compound, space group, system, functional, remark, result
trigonal GaAlN2, "P3m1, trigonal", at p = 20 GPa, HSE06@PBE, -, computed band gap 5.11 eV
rhombohedral Au5Sb, "R32, rhombohedral", -, PET-OMat-S (machine-learned potential), -, energy of formation 0.01 eV/atom
rhombohedral CsBiF4, "R-3m, rhombohedral", -, r2SCAN, doubtful, mean electron mass 1.26 m_e
CaCuO2, P4/mmm, -1.5% biaxial strain in the (100) plane, PBE, -, "density of states within about 0.2 eV of the Fermi level 0.186 states/eV per atom; mean Fermi velocity 6.414 10⁵ m/s; energy relative to the unstrained cell 3.731 meV/atom; mean in-plane stress, positive in tension -3.349 GPa"